{"formula": "AuAl2", "sg": "Fm-3m", "case": "Na on Al's site", "xc": "r2SCAN", "Bader charge of Na [e]": 0.76, "magnetic moment of Na [μB]": 0, "relaxation volume [Å³]": 8.4, "shortest Na-Au distance [Å]": 2.73, "shortest Na-Al distance [Å]": 3.05}
{"formula": "gaseous Ni(SiHCl2)(tmeda)Cl", "case": "tmeda: tetramethylethylenediamine", "xc": "ωB97M-V//ωB97X-D3(BJ)", "energy of the triplet relative to the singlet [kJ/mol]": 8.9}
{"formula": "the aqueous cleavage of the Si-O bond of SiH3-OSiH3 (a cluster model of hydrogen silsesquioxane) by OH⁻", "case": "3 further explicit waters, etchant at 1 mol/L, associative path", "xc": "PBE0-D3(BJ)/SMD//B3LYP-D4", "remark": "this method missed its lab check; the change with temperature is unreliable", "log10 of the Eyring rate per bond in s⁻¹ (80 °C, 1 mol/L of etchant)": 6.9}
{"formula": "amorphous multicomponent oxide with In, Ga and Zn cations in a mole ratio of 1:2:1", "case": "O atom (bonded to 1 In, 1 Ga and 2 Zn; 3.84 Å from the defect) at an O vacancy (charge +2; the missing O was bonded to 1 In and 2 Zn; nearest metals Zn at 2.0 Å, In at 2.0 Å, Zn at 2.1 Å, Ga at 3.5 Å and In at 3.7 Å)", "xc": "r2SCAN", "remark": "not checked against measurements; a learned potential made the glass; includes a lasting rearrangement of the glass; without the cell's charged background, about 0.2 eV higher per unit of positive charge; with the core hole its sign may differ", "initial-state O 1s binding-energy shift (relative to its element's mean in the defect-free film) [eV]": 0.55, "initial-state O 1s binding-energy shift (relative to the same atom without the defect) [eV]": 0.36}
{"formula": "a Si vacancy near the interface of pseudomorphic Si on Si0.75Ge0.25(001)", "case": "7.6 Å into the Si0.75Ge0.25 from interface 1, at a site bonded to 1 Ge + 3 Si", "xc": "TASK", "remark": "one site in one model; a broken-symmetry spin state; the same calculation in HSE06 missed its lab check", "transition level above valence band of Si0.75Ge0.25 (0/-1) [eV]": 0.41}
{"formula": "Rh(acac)(CO)2* → Rh(acac)(CO)* + CO* step on rhodium (211) bearing 5.6 Al per nm²", "case": "1.78 nm² cell, acac: acetylacetonate", "xc": "RPBE//rev-vdW-DF2", "energy of the transition state relative to the gas-phase reactant [eV]": -2.57}
{"formula": "SiClF2* dissociation to SiF2* + Cl* over Si-terminated HfSi(210) (lattice constants b < c < a)", "xc": "rev-vdW-DF2", "remark": "this method missed its lab check", "activation barrier from the adsorbed reactant [eV]": 0.08}
{"formula": "sphalerite (zinc sulfide)", "case": "Ta_i center, at the chemical-potential limit giving the lowest formation energy, Δμ(Ta) = -0.25 eV (elemental reference)", "xc": "r2SCAN with HSE06 band edges", "remark": "a lower state may be missing; an unsure finite-size correction; not checked against measurements", "formation energy with Fermi level at valence band top (charge +5) [eV]": -0.02, "formation energy with Fermi level at valence band top (charge +4) [eV]": 0.13, "formation energy with Fermi level at valence band top (charge +3) [eV]": 0.33}
{"formula": "hexagonal hafnium diboride", "sg": "P6/mmm, no. 191", "case": "F at a vacancy trap on the B sublattice, F with 3 Hf and 4 B neighbors", "xc": "r2SCAN", "remark": "rough, from a coarse k-mesh", "relaxation volume [Å³]": 9.3}
{"formula": "hydroxylated (101) face of α-cristobalite SiO2 with 4.9 OH nm⁻² present as single silanols", "case": "band of the O-H stretch of hydrogen-bonded OH bonded to Si (the higher in wavenumber of 2 such; one mode per cell) at the reacting site after the step O-HfCl3* + HCOOH → O-HfCl2(O2CH)* + HCl (earlier: HfCl4 binds at O-H and loses Cl as HCl), A_cell = 1.6 nm²", "xc": "PBEsol", "remark": "such values missed their lab check in r2SCAN+rVV10; another conformer than in r2SCAN+rVV10; the product may have lower forms", "harmonic wavenumber [cm-1]": 3474}
{"formula": "wurtzite cadmium sulfide", "sg": "P6_3mc, no. 186", "case": "Ir_Cd center", "xc": "DD-RSH-CAM", "distance from the Ir atom to its nearest neighbour, S (charge +3) [Å]": 2.20, "displacement of the Ir atom from the lattice site (charge +3) [Å]": 0.02, "distance from the Ir atom to its nearest neighbour, S (charge +2) [Å]": 2.24, "displacement of the Ir atom from the lattice site (charge +2) [Å]": 0.10, "distance from the Ir atom to its nearest neighbour, S (charge 0) [Å]": 2.40, "displacement of the Ir atom from the lattice site (charge 0) [Å]": 0.02}
{"formula": "zinc-blende indium phosphide", "sg": "F-43m, no. 216", "case": "Mg_In-P_In complex, Cs-symmetric defect, net charge +1", "xc": "PBEsol at r2SCAN's lattice", "remark": "further local modes may be missing", "mean distance from P to 4 P neighbours (for the defect's P, 64-site cell, one k-point) [Å]": 2.266, "mean distance from Mg to 3 P neighbours (for the defect's Mg, 64-site cell, one k-point) [Å]": 2.521}
{"formula": "Nb2O5 in non-crystalline form", "case": "reaction Nb-O + H2 → Nb-H + H-O of one molecule with one Nb-O bond, site selected as typical, Nb–O distance 1.86 Å, first shell of 6 O for the attacked Nb and 2 Nb for the leaving O, Nb–O–Nb = 145°", "xc": "r2SCAN+rVV10", "remark": "barely checked against measurements; a learned potential made the glass; other bonds change too; probably about 0.2 eV too low, to judge by coupled cluster on molecules; the search is unsure in glasses with a metal; reducing the cations instead may be far more favourable; the attacked bond doesn't fully break", "transition-state energy (relative to the free gas and the empty glass) [eV]": 1.56, "activation barrier (from the molecule's lowest state beside the bond) [eV]": 1.48}
{"formula": "rock salt AlN with C on 4.17% of the anion sites and O on 4.17% of the anion sites", "case": "unstrained Al48C2N44O2 supercell", "xc": "HSE06 on r2SCAN+rVV10 geometries", "remark": "the same calculation in r2SCAN+rVV10 missed its lab check", "energy relative to the wurtzite phase [meV per formula unit]": 282.4}
{"formula": "near-interface Ge dangling bond with two Si and one Ge back-bonds at SiO2 on strain-relaxed Si0.5Ge0.5(001)", "case": "0.9 Å into the Si0.5Ge0.5 from interface 1, total charge 0, reaction: Ge-H + H2O → Ge-OH + H2", "xc": "r2SCAN+rVV10", "remark": "one path at one site in one model; not checked against measurements", "energy of the initial state relative to the neutral passivated site alone and H2O in the gas [eV]": -0.52, "energy of the transition state relative to the neutral passivated site alone and H2O in the gas [eV]": 1.66, "energy of the final state relative to the neutral passivated site alone and H2O in the gas [eV]": 0.79}
{"formula": "cubic Sc2O3", "sg": "Ia-3", "case": "Al on Sc's site next to N on O's site, in its lowest form at each charge", "xc": "HSE06", "remark": "the pair may not be bound; not checked against measurements", "transition level above valence band (0/-1) [eV]": 2.45, "pressure coefficient of the transition level's height above the valence band (0/-1) [meV/GPa]": 7, "pressure coefficient of the transition level's depth below the conduction band (0/-1) [meV/GPa]": 1}
{"formula": "amorphous multicomponent oxide with In, Ga and Zn cations in a mole ratio of 1:4:1", "case": "Ga atom (bonded to 4 O at 1.80 to 1.86 Å), quenched structure 6, no defects", "xc": "r2SCAN", "remark": "such values missed their lab check; a learned potential made the glass", "quadrupole coupling C_Q of ⁷¹Ga [MHz]": -17.7, "field-gradient asymmetry η": 0.12}
{"formula": "bare Ta(110)", "case": "surface Ta atom (bonded to 10 Ta, and to 2 C of the adsorbate; 0.1 Å above the adsorbate-free surface's top heavy atom; one of 2 alike) beside intact adsorbed pyridine, coverage 0.81 per nm²", "xc": "r2SCAN ΔSCF on r2SCAN+rVV10 geometries", "remark": "its lab check passed, but had no case like this", "core-level Ta 4f7/2 binding energy (from the Fermi level, calibrated to one measured line) [eV]": 22.08, "core-level Ta 4f7/2 binding-energy shift (relative to the substrate's own line) [eV]": 0.51, "initial-state part of the Ta 4f7/2 shift (relative to the substrate's own line) [eV]": 0.55, "final-state (screening) part of the Ta 4f7/2 shift (relative to the substrate's own line) [eV]": -0.04}
{"formula": "α-alumina", "sg": "R-3c, no. 167", "case": "La_Al-Zr_Al complex, defect charge of +1", "xc": "r2SCAN", "remark": "such values missed their lab check, which had only other elements", "initial-state Al 2p binding-energy shift from the perfect crystal (mean over 2 atoms 3.1 Å from the defect's centre) [eV]": 0.41}
{"formula": "one additional Ar atom incorporated in an amorphous WSi2 matrix", "case": "mean of the supercells, without zero-point correction", "xc": "r2SCAN", "remark": "not checked against measurements; a cell of the glass isn't fully settled; the settled glass's own saddles weren't calculated, which makes the barrier unsure; the chain of hops may not join up in DFT; for H in metallic glasses such barriers are mostly above the measured ones; a learned potential made the glass", "activation energy of permeation (per atom, from Ar gas) [eV]": 9.09}
{"formula": "cubic yttrium oxide", "sg": "Ia-3, no. 206", "case": "P_O center", "xc": "DD-RSH-CAM", "remark": "this method missed its lab check", "highest stable charge [e]": 7}
{"formula": "a shorted capacitor of polar (Pca21) Hf0.5Zr0.5O2 (111) between Ir(111) electrodes", "case": "6 cation planes thick, ordered alloy, fcc Ir strained to fit the film, abrupt single-domain model, polarization counted from cubic fluorite, with 1/2 O added for each outermost cation at its top interface, polarized away from the top interface", "xc": "RPBE on r2SCAN+rVV10 geometries", "remark": "not checked against measurements", "shift of the top interface's electron barrier from the stoichiometric interface's [eV]": 0.69}
{"formula": "amorphous Ga-Zn oxide (Ga:Zn = 1:1)", "case": "O atom (neighbours Ga at 1.83 Å (which has 4 O), Ga at 1.87 Å (4 O), Zn at 1.93 Å (3 O); 2.88 Å from the defect) at an O vacancy holding two H (charge 0; as two H on metals; the missing O was bonded to 2 Ga and 1 Zn; nearest metals Ga at 1.8 Å, Ga at 2.1 Å, Zn at 2.1 Å, Ga at 3.5 Å and Zn at 3.7 Å)", "xc": "LAK ΔSCF on r2SCAN geometries", "remark": "not checked against measurements; a learned potential made the glass", "core-level O 1s binding-energy shift (relative to its element's mean in the defect-free film) [eV]": 0.45}
{"formula": "beta-Ga2O3", "sg": "C2/m", "case": "Li on Ga's site, charge -2, at a 6-fold site of Ga, Cs symmetry, atom: the defect's Li, with 6 O as neighbours", "xc": "HSE06 at r2SCAN's lattice", "single-atom (Einstein) wavenumber (stiffest axis, with all other atoms held) [cm-1]": 395}